Simulation summary

At the revTPSS level, orthorhombic MoTaO4 in #65 (remark: doubtful: it includes the strain energy of another functional's geometry) shows a ΔHf of -2.13 eV/atom.

At the vdW-DF-cx level, monoclinic V4TiZrSi12 in #3 shows a ΔHf of -0.53 eV/atom.

At the MACE-MPA-0 (machine-learned potential) level, tetragonal ZnCuNiTi in #99 shows a ΔHf of -0.21 eV/atom.

According to PET-OMAD-S+D3(BJ) (machine-learned potential), Ga3Al2P3As2 in R3m has a ΔHf of -0.37 eV/atom.

According to PET-MAD-S 1.6 (machine-learned potential), Ga3AlN2P2 in P3m1 has a ΔHf of -0.46 eV/atom.

At the PBEsol level, trigonal AlGa2In3Sb6 in #156 shows a ΔHf of -0.07 eV/atom.

At the r2SCAN level, orthorhombic Zn4Cd3O7 in #44 shows a ΔHf of -1.43 eV/atom.

According to PBE, monoclinic In2Na2S3 in #12 has a ΔHf of -0.83 eV/atom.

At the PBEsol level, tetragonal Nb2HfSr3O9 in #123 shows a ΔHf of -3.13 eV/atom.

At the PBE+D3 level, rhombohedral SnZnN2 in #160 (remark: doubtful: it includes the strain energy of another functional's geometry) shows a ΔHf of 0.12 eV/atom.

At the PBE+D3(BJ) level, GeSi5N8 in Pm (remark: doubtful: it includes the strain energy of another functional's geometry) shows a ΔHf of -1.03 eV/atom.

At the r2SCAN level, monoclinic Ti2HfO6 in #5 (remark: doubtful: it includes the strain energy of another functional's geometry) shows a ΔHf of -3.32 eV/atom.